Q: What does DFT (r2SCAN) give for the TiTa4W5(101) surface (P4/mmm, no. 123) (film thickness 9.4 Å)?
A: The surface energy γ is 3.4 J/m².

Q: What does PET-OMAD-S (machine-learned potential) give for the (010) surface of Sc4N2Se3 (C2/m) (5.5 Å film)?
A: The surface energy γ is 1.2 J/m².

Q: What does r²SCAN+D3(BJ) give for the CaPdAgSi2(100) surface (I-4m2, no. 119) (film thickness 10.5 Å)?
A: The surface energy γ is 1.4 J/m².

Task: estimate the optB88-vdW result for the GaAlB2P4(010) surface (Cm, no. 8) (film thickness 8.7 Å) (remark: doubtful: it includes the strain energy of another functional's geometry).
Answer: surface energy γ 1.0 J/m²

Q: What does DFT (r2SCAN) give for the Sr2Au(001) surface (Pnnm, no. 58) (film thickness 11.2 Å)?
A: The surface energy γ is 0.5 J/m².

Q: What does MEAM (force field) give for the TiNi3(100) surface (I4/mmm, no. 139) (film thickness 7.1 Å)?
A: The surface energy γ is 2.3 J/m².

Q: What does hybrid DFT (HSE06) give for the (100) surface of Mg3IrCu (Cmcm) (8.9 Å film) (remark: doubtful: it includes the strain energy of another functional's geometry)?
A: The surface energy γ is 1.1 J/m².

Task: estimate the SevenNet-0 (machine-learned potential) result for the Ta4FeRh(101) surface (P4/mcc, no. 124) (film thickness 3.9 Å).
Answer: surface energy γ 2.5 J/m²

Task: estimate the PET-OMAD-S (machine-learned potential) result for the (010) surface of Sn3Ge5C2 (Imm2) (7.7 Å film).
Answer: surface energy γ 0.7 J/m²

Task: estimate the MACE-MPA-0 (machine-learned potential) result for the (100) surface of Cs2UO4 (I4/mmm) (6.6 Å film).
Answer: surface energy γ 0.5 J/m²

Q: What does hybrid DFT (HSE06) give for the Mg3Au2Zn4(010) surface (C2/m, no. 12) (film thickness 4.3 Å) (remark: doubtful: it includes the strain energy of another functional's geometry)?
A: The surface energy γ is 0.9 J/m².

Q: What does DFT (PBEsol) give for the Mg2RhSi(10-10) surface (P6_3/mmc, no. 194) (film thickness 3.6 Å)?
A: The surface energy γ is 1.5 J/m².

Task: estimate the r²SCAN+SOC result for the Ti5Ru4Rh(101) surface (P4/mmm, no. 123) (film thickness 12.0 Å) (remark: doubtful: it includes the strain energy of another functional's geometry).
Answer: surface energy γ 2.9 J/m²

Q: What does r²SCAN+SOC give for the SrPt2ZnGe(100) surface (I-4m2, no. 119) (film thickness 10.8 Å) (remark: doubtful: it includes the strain energy of another functional's geometry)?
A: The surface energy γ is 1.0 J/m².

Task: estimate the DFT (PBEsol) result for the (001) surface of YFe4Sn6 (I-42m) (14.1 Å film) (remark: doubtful).
Answer: surface energy γ 1.2 J/m²

Task: estimate the r²SCAN+SOC result for the (100) surface of HfCuSi2 (P4/nmm) (7.3 Å film).
Answer: surface energy γ 2.1 J/m²

Q: What does hybrid DFT (HSE06) give for the (110) surface of Tl2Cu2GeTe4 (Fmm2) (4.1 Å film)?
A: The surface energy γ is 0.2 J/m².

Task: estimate the DFT (PBEsol) result for the Ba6NO3F2(010) surface (C2/m, no. 12) (film thickness 5.9 Å).
Answer: surface energy γ 0.5 J/m²

Q: What does DFT (PBEsol) give for the Ta3W2Ru(110) surface (P4/mmm, no. 123) (film thickness 9.0 Å)?
A: The surface energy γ is 3.1 J/m².

Task: estimate the DFT (r2SCAN) result for the CaAg2S2(11-20) surface (P-3m1, no. 164) (film thickness 10.3 Å).
Answer: surface energy γ 0.7 J/m²

Q: What does DFT (r2SCAN) give for the Ir2NiO6(001) surface (P4_2/mnm, no. 136) (film thickness 13.9 Å) (remark: doubtful: it includes the strain energy of another functional's geometry)?
A: The surface energy γ is 2.7 J/m².

Q: What does r²SCAN+SOC give for the Ga3BN2P2(11-20) surface (P3m1, no. 156) (film thickness 8.3 Å) (remark: doubtful: it includes the strain energy of another functional's geometry)?
A: The surface energy γ is 0.5 J/m².

Task: estimate the vdW-DF-C09 result for the Ba2GaSe(100) surface (Cmcm, no. 63) (film thickness 9.4 Å) (remark: doubtful: it includes the strain energy of another functional's geometry).
Answer: surface energy γ 0.9 J/m²

Q: What does mBEEF give for the CaMgAu2(11-20) surface (R-3m, no. 166) (film thickness 11.6 Å) (remark: doubtful: it includes the strain energy of another functional's geometry)?
A: The surface energy γ is 0.8 J/m².

Task: estimate the MACE-MPA-0 (machine-learned potential) result for the RbIO3(110) surface (Pmn2_1, no. 31) (film thickness 10.9 Å).
Answer: surface energy γ 0.2 J/m²

Task: estimate the MS-PBEl result for the (100) surface of HfFeP (Pnma) (6.2 Å film) (remark: doubtful: it includes the strain energy of another functional's geometry).
Answer: surface energy γ 2.4 J/m²

Q: What does r²SCAN+SOC give for the (11-20) surface of LaAg2Zn (R-3m) (4.6 Å film) (remark: doubtful: it includes the strain energy of another functional's geometry)?
A: The surface energy γ is 0.9 J/m².

Q: What does DFT (PBEsol) give for the Fr3As(0001) surface (P6_3/mmc, no. 194) (film thickness 5.7 Å)?
A: The surface energy γ is 0.1 J/m².

Task: estimate the hybrid DFT (HSE06) result for the (001) surface of Si3C (Cmcm) (6.6 Å film) (remark: doubtful: it includes the strain energy of another functional's geometry).
Answer: surface energy γ 1.8 J/m²

Q: What does DFT (r2SCAN) give for the (100) surface of YSc2ZrSb2 (I4mm) (6.2 Å film)?
A: The surface energy γ is 1.2 J/m².

Q: What does MACE-MPA-0 (machine-learned potential) give for the TbCuSb2(100) surface (P4/nmm, no. 129) (film thickness 8.6 Å)?
A: The surface energy γ is 0.7 J/m².

Task: estimate the PET-OMat-S (machine-learned potential) result for the (001) surface of Ru5Ir6Co (Immm) (11.3 Å film).
Answer: surface energy γ 3.1 J/m²